The recoil ejection of Ga from the surface of clean GaP(110) (kick along the outward normal to the Ga atom, which has 3 Ga-P bonds to the surface and lies 0.60 Å below the highest atom, 1.25 nm² cell at 0 K, one trajectory after a recoil of 7.103 eV) was studied in r²SCAN molecular dynamics, where its site-projected magnetic moment of the Ga (atomic spheres) at 13.39 fs equals 0.00 μ_B, its site-projected magnetic moment of the Ga (atomic spheres) at 24.66 fs equals 0.00 μ_B, its site-projected magnetic moment of the Ga (atomic spheres) at 40.1 fs equals 0.01 μ_B, its site-projected magnetic moment of the Ga (atomic spheres) at 54.31 fs equals 0.00 μ_B, its site-projected magnetic moment of the Ga (atomic spheres) at 72.34 fs equals 0.00 μ_B and its site-projected magnetic moment of the Ga (atomic spheres) at 91.89 fs equals 0.00 μ_B.